indium-doped wurtzite AlN (33.3% of cation sites), (0001)-oriented film at +2% biaxial strain, single Al32In16N48 special quasirandom structure by DFT (PBEsol) (remark: not checked against measurements) → a-axis length 3.311 Å, unit-cell edge c 5.167 Å
non-crystalline In-Zn oxide of metal composition In:Zn = 1:1, O atom (of a hydroxyl; neighbours Zn at 2.06 Å (which has 4 O), In at 2.30 Å (6 O), In at 2.37 Å (6 O); H at 0.970 Å; 0.97 Å from the defect) at interstitial H (charge -1; as a hydroxyl; nearest metals Zn at 2.7 Å, In at 2.7 Å, In at 2.8 Å, Zn at 2.8 Å and In at 3.0 Å) by r2SCAN meta-GGA (remark: not checked against measurements; a learned potential made the glass; it may ionize in a larger cell; metals trap two of the electrons, and in HSE06 such forms are almost never as stable as charge +1; includes a lasting rearrangement of the glass; without the cell's charged background, about 0.2 eV higher per unit of positive charge; with the core hole its sign may differ) → initial-state O 1s core-level binding energy shift relative to the O average in the defect-free film 0.64 eV, O 1s BE shift (initial state only, same atom, defective minus pristine) 0.94 eV
perovskite BaTiO3:Hf (1 Hf_Ti per 8 f.u.), equilibrium R3m lattice, pseudocubic axes a, b, c from shortest to longest by DFT (PBEsol) (remark: not checked against measurements; includes local shifts around the defects) → average Ti polar off-centering along a 0.103 Å, mean Ti polar displacement along the b axis 0.103 Å, mean Ti polar displacement ⟨u_c⟩ 0.103 Å
cleavage of the Si–N bond by aqueous OH⁻ in the Si(NH2)3-NHBH2 cluster model of SiBN, 3 additional explicit H₂O, etchant at 1 mol L⁻¹, associative reaction path by PBE0-D3(BJ)/SMD//B3LYP-D4 (remark: this method missed its lab check) → complexation free energy at 25 °C (reactant complex minus separated reactants) 25.6 kJ mol⁻¹, Gibbs energy of activation for TS1 measured from the separated reactants (Si-O formation and H transfer, 25 °C) 67.2 kJ mol⁻¹, Gibbs energy of the addition intermediate at 25 °C measured from the isolated reactants 30.1 kJ mol⁻¹, G_rel of transition state 2 (H transfer and Si–N bond rupture, 25 °C, zero at the isolated reactants) 68.3 kJ mol⁻¹, free energy of the product complex with respect to the isolated reactants at 25 °C -37.0 kJ mol⁻¹
the gas-phase ligand exchange Ti(CH3)Cl3 + Si2H6 → TiH(CH3)Cl2 + SiH3SiH2Cl by transition-state theory with Eckart tunneling on PW6B95-D3(BJ)//ωB97X-D3(BJ) (remark: not checked against measurements) → log10 k at 100 °C (high-pressure limit, k in cm³ molecule⁻¹ s⁻¹) -29.8, log10 k at 200 °C (high-pressure limit, k in cm³ molecule⁻¹ s⁻¹) -26.6, log10 k at 300 °C (high-pressure limit, k in cm³ molecule⁻¹ s⁻¹) -24.5, log10 k at 400 °C (high-pressure limit, k in cm³ molecule⁻¹ s⁻¹) -23.0
gas-phase electron-impact dissociative ionization e + BO(OH) → B(OH)⁺ + O + 2e by CCSD(T)//ωB97X-D3(BJ) (remark: not checked against measurements) → thermodynamic threshold (T = 0 K) 17.33 eV
amorphous InGaZnO4 (cooled at 270 K/ps), O atom (bonded to 2 In and 1 Ga; 2.83 Å from the defect) at interstitial H (charge -1; as H on metal; nearest metals Zn at 1.7 Å, In at 1.8 Å, Zn at 2.9 Å, Ga at 3.2 Å and In at 3.4 Å) by LAK on r²SCAN geometries (remark: such values missed their lab check; a learned potential made the glass; usually not the lowest form at this charge; includes a lasting rearrangement of the glass) → ¹⁷O quadrupole coupling C_Q (eQV_zz/h) 4.26 MHz
arsenic-doped SnO2 (space group P42/mnm) with 6.25% of the tin substituted (1.7×10²¹ dopant atoms/cm³), periodic dopants in the neutral charge state, lattice vectors of the r2SCAN-relaxed undoped host, spin-orbit effects omitted by r2SCAN meta-GGA (remark: not checked against measurements) → free-electron density normalized to the dopant density (n/N_dop) 1
gas-phase dissociative ionization e⁻ + ZrCl3(NHtBu) → ZrCl2(NHtBu) + Cl⁺ + 2 e⁻ by r²SCAN-D4//ωB97X-D3(BJ) (remark: not checked against measurements) → thermodynamic threshold (T = 0 K) 18.05 eV
Zr(NMe2)4 adsorbed on α-quartz SiO2(0001) with 9.7 geminal silanols per nm², coverage 0.70 per nm², intact by r²SCAN+rVV10 (remark: at best metastable, as a reacted form is lower in r2SCAN+rVV10) → net charge of the adsorbed species by Bader partitioning 0.03 e, VL shift upon adsorption -0.06 eV
AlN(10-10), with one F on each top Al and one H on each top N, recoil ejection of NH from the surface, surface-normal impulse toward the vacuum on all of NH, linked to the slab by 3 N–Al bonds, its N located 1.60 Å below the uppermost atom, 0.93 nm² cell at 0 K by r2SCAN meta-GGA (remark: not checked against measurements) → E_removal (neutral NH to infinite separation, unrelaxed) 8.10 eV
gas-phase dissociative electron attachment e⁻ + GeMe2(tBu) → GeMe(tBu) + CH3⁻ by B2GP-PLYP-D3(BJ)//ωB97X-D3(BJ) (remark: not checked against measurements) → thermodynamic threshold (T = 0 K) 2.17 eV
Ge(100)-(2×1), with one Cl on each dimer atom, etch step (*Ge)2GeCl2 + HCl(g) → (*Ge)GeCl3 + *GeH (HCl breaking the Ge-Ge back bond; once the site has reacted with 1 HCl), 1.28 nm² cell by r²SCAN+rVV10 (remark: not checked against measurements; includes the strain of a crowded layer) → reactant adsorption energy before reaction (negative means binding) -0.19 eV, product energy with respect to the separated reactants -0.19 eV
SiH4 adsorbed on the clean IrO2(110) surface, coverage 0.83 per nm², reacted: split into SiH2 (on Ir and O), H (on O) and H (on Ir), 2 Si-H bonds opened by RPBE (remark: the same calculation in r2SCAN+rVV10 missed its lab check; the thin slab distorts; other products may be lower) → reactive adsorption energy relative to the gas-phase molecule (negative = exothermic) -3.53 eV
reactant complex of the gas-phase ligand exchange WH2Cp2 + Al(CH3)3 → WH(CH3)Cp2 + AlH(CH3)2, multiplicity: singlet by ωB97X-D3(BJ) → W–H separation for the bond that undergoes scission in the reaction 1.70 Å, Mayer bond order of the W–H bond broken in the reaction 0.74, Al–C separation for the bond that undergoes scission in the reaction 1.98 Å, Mayer bond order of the Al–C bond broken in the reaction 1.02, W–C distance (bond formed in the reaction) 4.02 Å, bond order (Mayer) of the W–C bond formed on going from reactants to products 0.00
reaction Al(EtCp)Cl* → AlCl* + (EtCp)* on Al/Ir-terminated IrAl(110) by harmonic transition-state theory on rev-vdW-DF2 (remark: this method missed its lab check on barriers) → 200 °C forward rate constant, log10(k/s⁻¹) 10.2, 300 °C forward rate constant, log10(k/s⁻¹) 10.7, 400 °C forward rate constant, log10(k/s⁻¹) 11.1, base-10 logarithm of the per-site reverse rate constant in s⁻¹ at 300 °C and unit coverages 10.7